Computed values

1. oxygen interstitial (O_i) in amorphous Ga-Zn oxide with Ga:Zn = 5:1, in the -1 charge state, O bonding to Ga, Ga and Zn at 1.89, 1.97 and 2.09 Å, respectively: r2SCAN (remark: a learned potential made the glass) net Bader charge of that oxygen atom -1.12 e